{"compound": "9R-BaRuO₃", "system": "Mg-for-Ru substitution (Mg_{Ru}) (site 2 of 2), substituted fraction x = 1/6", "method": "GGA-PBEsol", "ΔE_sub [eV]": -2.97}
{"compound": "Mo₃Co₃Al₂", "space_group": "#155", "system": "Si-for-Al substitution (Si_{Al}), substituted fraction x = 1/8", "method": "r²SCAN", "ΔE_sub [eV]": 0.15}
{"compound": "A15 Nb₃In", "system": "Au-for-Nb substitution (Au_{Nb}), substituted fraction x = 1/24", "method": "r²SCAN", "ΔE_sub [eV]": -0.46}
{"compound": "rhombohedral BaBiO₃", "system": "Sr-for-Ba substitution (Sr_{Ba}), substituted fraction x = 1/6", "method": "PET-OMat-S (machine-learned potential)", "ΔE_sub [eV]": 0.05}
{"compound": "Sc₂InSe", "space_group": "#166", "system": "Ga-for-In substitution (Ga_{In}), substituted fraction x = 1/7", "method": "PET-OMat-S (machine-learned potential)", "ΔE_sub [eV]": -0.14}
{"compound": "NbCl₃I", "space_group": "#12", "system": "Se-for-Cl substitution (Se_{Cl}) (2-fold site), substituted fraction x = 1/18", "method": "HSE06+D3(BJ)", "remark": "doubtful: it includes the strain energy of another functional's geometry", "ΔE_sub [eV]": 1.68}
{"compound": "RbSr₂BiO₅", "space_group": "#71", "system": "N-for-O substitution (N_{O}) (6-fold site), substituted fraction x = 1/20", "method": "SevenNet-0 (machine-learned potential)", "ΔE_sub [eV]": 4.77}
{"compound": "Sr4PBiO", "space_group": "I4mm", "system": "Sn substituting for Bi, 1 in 5", "method": "r²SCAN+rVV10", "remark": "doubtful: it includes the strain energy of another functional's geometry", "ΔE_sub [eV]": 1.62}
{"compound": "AuAg₅In₂", "space_group": "#55", "system": "Cu-for-Ag substitution (Cu_{Ag}) (site 3 of 3), substituted fraction x = 1/20", "method": "HSE", "remark": "doubtful: it includes the strain energy of another functional's geometry", "ΔE_sub [eV]": 0.20}
{"compound": "InSiS3", "space_group": "P-31m", "system": "Sb substituting for Si, 1 in 6", "method": "rSCAN", "remark": "doubtful: it includes the strain energy of another functional's geometry", "ΔE_sub [eV]": 2.31}
{"compound": "Sn3Pt2S8Se2", "space_group": "P3m1", "system": "As substituting for S (site 5 of 8), 1 in 24", "method": "rVV10", "ΔE_sub [eV]": 0.67}
{"compound": "BaRh₂In₉", "space_group": "#191", "system": "Pd-for-Rh substitution (Pd_{Rh}), substituted fraction x = 1/4", "method": "HSE", "ΔE_sub [eV]": 0.51}
{"compound": "CsCl-type PdIn", "system": "Al-for-Pd substitution (Al_{Pd}), substituted fraction x = 1/16", "method": "GGA-PBEsol", "remark": "doubtful", "ΔE_sub [eV]": 1.78}
{"compound": "K₃SeO₄F", "space_group": "#140", "system": "Cl-for-F substitution (Cl_{F}), substituted fraction x = 1/4", "method": "SevenNet-0 (machine-learned potential)", "ΔE_sub [eV]": 1.47}
{"compound": "ZrIrCo₄", "space_group": "#216", "system": "Ni-for-Co substitution (Ni_{Co}), substituted fraction x = 1/16", "method": "HSE", "remark": "doubtful: it includes the strain energy of another functional's geometry", "ΔE_sub [eV]": -1.21}
{"compound": "Cu₂HgI₄", "space_group": "#111", "system": "In-for-Hg substitution (In_{Hg}), substituted fraction x = 1/4", "method": "PET-OMat-S (machine-learned potential)", "ΔE_sub [eV]": -0.13}
{"compound": "V₃SnO₈", "space_group": "#3", "system": "Ta-for-vanadium substitution (Ta_{V}) (site 2 of 3), substituted fraction x = 1/6", "method": "HSE", "remark": "doubtful: it includes the strain energy of another functional's geometry", "ΔE_sub [eV]": -1.93}
{"compound": "Sc12ZrIn3", "space_group": "P4/mmm", "system": "Sn substituting for In (site 2 of 2), 1 in 6", "method": "r²SCAN", "ΔE_sub [eV]": -0.46}
{"compound": "Mo₂GaC MAX phase", "space_group": "#194", "system": "Se-for-C substitution (Se_{C}), substituted fraction x = 1/8", "method": "SevenNet-l3i5 (machine-learned potential)", "ΔE_sub [eV]": 2.35}
{"compound": "CoAlSi", "space_group": "#216", "system": "Cu-for-Co substitution (Cu_{Co}), substituted fraction x = 1/8", "method": "SOGGA", "ΔE_sub [eV]": 0.56}
{"compound": "Zr6FeAs2", "space_group": "P31m", "system": "Si substituting for As, 1 in 6", "method": "mBEEF", "remark": "doubtful: it includes the strain energy of another functional's geometry", "ΔE_sub [eV]": 1.05}
{"compound": "Pt₄In", "space_group": "#15", "system": "Zn-for-In substitution (Zn_{In}), substituted fraction x = 1/6", "method": "PET-OMAD-S (machine-learned potential)", "ΔE_sub [eV]": 0.33}
{"compound": "Pd₃Se₂", "space_group": "#63", "system": "Cl-for-Se substitution (Cl_{Se}) (8-fold site), substituted fraction x = 1/12", "method": "TM", "remark": "doubtful: it includes the strain energy of another functional's geometry", "ΔE_sub [eV]": 0.42}
{"compound": "BaNbNiAs₂", "space_group": "#119", "system": "P-for-As substitution (P_{As}), substituted fraction x = 1/10", "method": "PET-OMat-S (machine-learned potential)", "ΔE_sub [eV]": -0.39}